Simulation summary

[DFT-PBE] CoNiSb6 [C2/m, no. 12], +2% biaxial strain in the (001) plane: V/N = 24.8 A^3/atom
[vdW-DF2] CsTlF3 [Fm-3m, no. 225]: mh* (harmonic average over directions) = 1.123 m_0
[DFT-PBEsol] Co2GeSi [P21, no. 4], -1.2% uniaxial strain along [001]: strain energy per atom = 1.315 meV atom⁻¹, uniaxial stress σ (positive in tension) = -3.164 GPa
[DFT-PBE] Bi3Sb3Se2STe6, free-standing 2D crystal, +3% uniaxial strain in its plane, at right angles to a shortest lattice vector (remark: doubtful): valence band maximum below the vacuum level = 5.89 eV
[PBE0@PBE] GaAl2Sb3 [P3m1, no. 156]: computed min. direct gap = 1.737 eV
[DFT-PBE] BaCaF4 [P4/mmm, no. 123], on the lattice of BaSrF4: frequency of the lowest Γ-point optical mode (negative values denote imaginary frequencies) = 42.81 cm⁻¹, orientationally averaged electronic relative permittivity εr,∞ = 2.259, zero-frequency electronic refractive index (directional average) = 1.503, refractive index difference ne − no = 0.002
[MACE-MPA-0 (machine-learned potential)] Cu4Ti3Al [Im-3m]: V/N = 14.2 A^3/atom
[r2SCAN0] MgCdZn2O4 [P3m1, no. 156], +2% biaxial strain in the (11-20) plane: computed band gap = 2.93 eV